DFT results

r²SCAN+rVV10 gives CuCrS₂ (P6₃mc, No. 186) a theoretical density of 4.62 g/cm^3, an energy relative to competing phases of 39 meV per atom and a cohesive energy (E_coh) of 4.26 eV/atom.
B3LYP predicts that Li₂ZnAl₂(CN₂)₅ (C222, No. 21) has a static relative permittivity of 5.7.
AMSET without the carriers' screening of phonons (r²SCAN's bands fitted to HSE06's, with spin-orbit coupling) predicts that ScAsTe₃ (C2/m, No. 12) (temperature: 600, bands: hse06, carriers: holes, doping: 19) has a hole mobility at 600 K (AMSET) of 46 cm² V⁻¹ s⁻¹, a hole drift mobility along the second-best axis at T = 600 K from AMSET of 51 cm² V⁻¹ s⁻¹, a fraction of hole scattering due to polar phonons in the pure crystal at 600 K of 93 %, a Fröhlich scattering rate for holes in the pristine material at 600 K of 87.5 per ps, an AMSET-calculated mobility at 600 K for a hole concentration of 10¹⁹ cm⁻³ of 41 cm² V⁻¹ s⁻¹ and a σ (p = 10¹⁹ cm⁻³, 600 K, AMSET) of 67 S/cm.
Meep, on r²SCAN+U with the gap of HSE06 gives Rh₁₁VO₁₈ (P3̄, No. 147) a WGP extinction ratio at 365 nm of 37.1 dB and a transmittance of the wire-grid polariser at a wavelength of 365 nm of 59 %.
DFT-r2SCAN gives Co₇Ge (Fm3̄m, No. 225) a calculated bandgap of 0.00 eV.
DFT-r2SCAN gives a (331) slab of TlNbO₃ (Fd3̄m, No. 227) (remark: perhaps lowered by a distortion) a surface energy σ of 0.70 J/m².
r²SCAN+rVV10 predicts that Hg₃Mo₈Se₁₆ (P3̄m1, No. 164) has a shear modulus of 22 GPa and a modulus of elasticity in tension of 57 GPa.
DFT-r2SCAN gives a (101̄0) slab of ScZrTa₂N₄ (P3̄m1, No. 164) a surface energy σ of 2.11 J/m².
DFT-r2SCAN gives Sc₂TiCN₂ (I4/mmm, No. 139) a theoretical density of 4.49 g/cm^3, an energy relative to competing phases of 74 meV per atom, a cohesive energy (E_coh) of 6.69 eV/atom and a N(EF) of 0.05 per eV per atom.
DFT-r2SCAN gives SnTaO₃N (Amm2, No. 38) a theoretical density of 8.37 g/cm^3, an energy relative to competing phases of 87 meV per atom and a cohesive energy (E_coh) of 6.06 eV/atom.
DFT-r2SCAN predicts that the (0001) surface of ScNbB4 (P6/mmm) has a work function Φ of 3.35 eV.
DFT-r2SCAN gives CuAl₄O₈H₃ (P6̄m2, No. 187) a total magnetic moment per atom of 0.00 μ_B/atom.
r²SCAN+rVV10 gives SnS (P4₁2₁2, No. 92) a theoretical density of 4.96 g/cm^3, an energy relative to competing phases of 41 meV per atom and a cohesive energy (E_coh) of 3.75 eV/atom. In the lab, SnS (Pnma) shows a cohesive energy of 682 kJ/mol (heats of formation). In the lab, SnS (herzenbergite, Pnma) shows a density of 5.22 g/cm³.
strained cells' stresses (r²SCAN+rVV10) predicts that ordered Mg₀.₅Cd₀.₅Sb₂ (F222, No. 22) (temperature: 600, bands: hse06, carriers: electrons, doping: 19) has a longitudinal elastic modulus (AMSET input) of 56 GPa.
DFT-HSE06 predicts that SiC (P3m1, No. 156) has an E_f of -0.21 eV/atom. Measurements on SiC (phase not stated) find a formation enthalpy of -65.3 kJ/mol (298 K, marked uncertain).
r²SCAN+rVV10 predicts that LuCu (Cmcm, No. 63) has a total magnetic moment per atom of 0.00 μ_B/atom.